Calculated properties

| Crystal | Case | Functional | Remark | Result |
|---|---|---|---|---|
| Ga₂O₃ in the amorphous phase | Ga atom (bonded to 4 O; 3.06 Å from the defect) at an O vacancy (charge +2; the missing O was bonded to 4 Ga; nearest metals Ga at 2.0 Å, Ga at 2.1 Å, Ga at 2.5 Å, Ga at 2.7 Å and Ga at 3.1 Å) | DFT (r2SCAN) | such values missed their lab check; a learned potential made the glass | quadrupole coupling C_Q of ⁷¹Ga 8.5 MHz; field-gradient asymmetry η 0.18 |
| Ga-Zn-O in the amorphous phase (Ga:Zn at. ratio 5:1) | Ga atom (bonded to 5 O; to 4 O without the defect; 3.61 Å from the defect) at interstitial H (charge +1; as a hydroxyl; nearest metals Ga at 2.3 Å, Ga at 2.4 Å, Ga at 2.7 Å, Ga at 2.9 Å and Ga at 3.1 Å) | HSE06 on r²SCAN geometries | such values missed their lab check; a learned potential made the glass | quadrupole coupling C_Q of ⁷¹Ga -17.7 MHz |
| amorphous oxide with a metal composition of In:Ga:Zn = 1:4:1 | Ga atom (bonded to 4 O; 3.79 Å from the defect) at an O vacancy (charge 0; the missing O was bonded to 3 In and 1 Ga; nearest metals Ga at 1.6 Å, In at 1.8 Å, In at 2.6 Å, In at 2.7 Å and Ga at 3.2 Å) | HSE06 on r²SCAN geometries | such values missed their lab check; a learned potential made the glass | quadrupole coupling C_Q of ⁷¹Ga 16.3 MHz |
| In-Ga-O in the amorphous phase (In:Ga at. ratio 1:5) | Ga atom (bonded to 5 O; 3.08 Å from the defect) at interstitial H (charge -1; as H on metal; nearest metals Ga at 1.6 Å, Ga at 1.7 Å, Ga at 2.7 Å, Ga at 3.1 Å and Ga at 3.1 Å) | HSE06 on r²SCAN geometries | such values missed their lab check; a learned potential made the glass; usually not the lowest form at this charge | quadrupole coupling C_Q of ⁷¹Ga -5.8 MHz |
| amorphous oxide with a metal composition of In:Ga:Zn = 2:3:1 | Ga atom (neighbours O at 1.86, 1.86, 1.91 and 2.11 Å; H at 1.63 Å; nearest metal Zn at 2.97 Å; 1.63 Å from the defect) at an O vacancy holding one H (charge -1; as H on metal; the missing O was bonded to 1 In, 2 Ga and 1 Zn; nearest metals Ga at 1.6 Å, Ga at 1.8 Å, Zn at 2.5 Å, In at 2.8 Å and Ga at 3.3 Å) | DFT (r2SCAN) | such values missed their lab check; a learned potential made the glass; metals trap two of the electrons, and in HSE06 such forms are almost never as stable as charge +1 | quadrupole coupling C_Q of ⁷¹Ga -11.9 MHz; field-gradient asymmetry η 0.49 |